r²SCAN gives ordered In<sub>1.75</sub>Al<sub>0.25</sub>O<sub>3</sub> (P4<sub>2</sub>/nmc) a net magnetization of 0.00 μB/atom.
r²SCAN predicts that AlB2-type GdB<sub>2</sub> has a formation energy per atom of -0.52 eV per atom.
r²SCAN predicts that the GdMnCu<sub>4</sub>(110) surface (F-43m) has a workfunction of 3.91 eV.
r²SCAN predicts that TiCoBi (F-43m) has a calculated band gap E<sub>g</sub> of 1.01 eV.
r²SCAN gives the Nb<sub>3</sub>O<sub>7</sub>F(010) surface (Cm) a surface energy γ of 0.95 J m-2.
r²SCAN gives the Rh<sub>2</sub>PdIn<sub>3</sub>Ge<sub>4</sub>(112) surface (I4/mmm) a workfunction of 4.28 eV.
AMSET without the carriers' screening of phonons (r²SCAN's bands fitted to HSE06's, with spin-orbit coupling) gives CdZn<sub>2</sub>O<sub>3</sub> (Cc) a μ<sub>p</sub> at 600 K from AMSET of 3 cm²/Vs, an AMSET power factor S²σ at optimal hole doping at 600 K of 12.4 μW/(cm K²), an AMSET thermopower at 600 K for 10¹⁹ cm⁻³ hole doping of 541 uV/K, a figure of merit zT at 600 K and optimal hole doping, using an assumed value of κ<sub>l</sub> of 0.51, an AMSET hole mobility along the second-best axis at 600 K of 3 cm²/Vs and an inverse hole lifetime due to polar phonons in the impurity-free crystal at 600 K of 249.2 per ps.
HSE predicts that TlBiHf<sub>2</sub>(BO<sub>3</sub>)<sub>4</sub> (P-1) has a calculated band gap E<sub>g</sub> of 4.48 eV.